With r2SCAN+rVV10 on rescaled r2SCAN geometries, we obtain for the F–vacancy complex in cubic Rh (Fm-3m) (equilibrated vacancies, P_HF = P_H2 = 1 bar, provided no compound phase forms) (remark: not checked against measurements) a log₁₀ solubility of F (F/host atomic ratio) at 100 °C of -53.0, a log₁₀ solubility of F (F/host atomic ratio) at 400 °C of -30.5 and a log₁₀ solubility of F (F/host atomic ratio) at 800 °C of -20.0.
Calculations on the F–vacancy complex in cubic W (Im-3m) (equilibrated vacancies, P_HF = P_H2 = 1 bar, provided no compound phase forms) with RPBE on rescaled r2SCAN geometries (remark: not checked against measurements) yield a log₁₀ solubility of F (F/host atomic ratio) at 100 °C of -72.4, a log₁₀ solubility of F (F/host atomic ratio) at 400 °C of -41.6 and a log₁₀ solubility of F (F/host atomic ratio) at 800 °C of -27.2.
Calculations on interstitial F in orthorhombic Ni2Si (Pnma) (in 1 bar HF + 1 bar H2, provided no compound precipitates) with DFT-r2SCAN (remark: not checked against measurements) yield a log₁₀ solubility of F (F/host atomic ratio) at 100 °C of -56.4, a log₁₀ solubility of F (F/host atomic ratio) at 400 °C of -33.4 and a log₁₀ solubility of F (F/host atomic ratio) at 800 °C of -22.6.
Calculations on interstitial F in tetragonal CuAl2 (I4/mcm) (p(F2) = 1 bar, compound formation neglected) with PBEsol on rescaled r2SCAN geometries (remark: not checked against measurements; beyond the dilute limit, so only a formal value) yield a log₁₀ solubility of F (F/host atomic ratio) at 100 °C of 33.9, a log₁₀ solubility of F (F/host atomic ratio) at 400 °C of 16.8 and a log₁₀ solubility of F (F/host atomic ratio) at 800 °C of 8.9.